First-principles data

Formula & Symmetry & Method & Remark & Formation energy [eV/atom] & experiment \\
\hline
Ca3MgOF6 & Pmn21 & BLYP & doubtful: it includes the strain energy of another functional's geometry & -3.74 & - \\
NiCuIn intermetallic & P3m1, no. 156 & PET-OMat-S (machine-learned potential) & - & -0.02 & - \\
Pt2Mo-type Ni$_2$V & Immm, no. 71 & PBEsol & - & -0.27 & - \\
AlBrCuP & R3m, no. 160 & rev-vdW-DF2 & - & -0.19 & - \\
tetraboron carbide & Cm, no. 8 & PBEsol & - & -0.11 & B4C (R-3m): formation enthalpy = -71 kJ/mol, or -0.147 eV/atom (298 K) \\
MnFe$_2$Ni intermetallic & P4/mmm, no. 123 & PET-OMat-S (machine-learned potential) & - & 0.02 & - \\
Al2RhIrRu2Ti2 & I4mm, tetragonal & r²SCAN & - & -1.00 & - \\
cinnabar-type mercury(II) telluride & - & PET-OMAD-S (machine-learned potential) & - & -0.10 & HgTe (F-43m): formation enthalpy = -7.6 kcal/mol (298 K) \\